DFT results

- FeInF6 [R-3]: DFT-r2SCAN highest magnetic moment on any atom 4.05 Bohr magnetons, magnetization 0.00 T, ferromagnetic stabilization energy relative to the lowest competing magnetic order -6 meV per magnetic atom
- Cr6ThO8 [Cmmm]: DFT-HSE06 ΔHf -2.3 eV atom⁻¹
- RbPO3 [P21]: DFT-PBE net magnetic moment μ 0.0 μB/atom
- LiScPdSn [No. 216]: DFT-PBE V/N 17 Å3/atom